We ran r2SCAN meta-GGA on a freestanding (100) thin film (t = 0.33 nm) of Si1 Ti1 (No. 62) (atomic layers: 4, termination: Ti on Si (both surfaces), as-cut outer layer spacing: 0.86 Å) (remark: this method missed its lab check on elements' work functions) and found that its Φ is 3.17 eV. When an adlayer of MoCp on Mo(111) (supercell area of 1.55 nm²) is calculated with rev-vdW-DF2, the work function for an areal density of 4.5 adsorbates per nm² is 3.86 eV and the mean atoms-in-molecules (Bader) net charge per adsorbate at 4.5 per square nanometre is -0.28 e. We ran rev-vdW-DF2 on an adlayer of MoCp on Si-terminated hexagonal MoSi2(10-11) (supercell area of 1.78 nm²) (remark: the surface itself rearranges; may be far too high, as forms that rebuild the surface were set aside) and found that its work function for an areal density of 3.9 adsorbates per nm² is 3.73 eV and its mean atoms-in-molecules (Bader) net charge per adsorbate at 3.9 per square nanometre is 0.12 e. We ran r2SCAN+rVV10 on epitaxial Au strained to the in-plane lattice of Re(0001) (1-ML overlayer) and found that its surface work function is 5.26 eV, its shortest interfacial bond length to substrate Re is 2.93 angstrom, its Bader atomic charge averaged over the first layer is -0.17 e, its top-layer spin magnetic moment per atom (Hirshfeld, absolute value) is 0.00 μ_B and its d-band center of the topmost atomic layer (EF = 0) is -4.15 eV.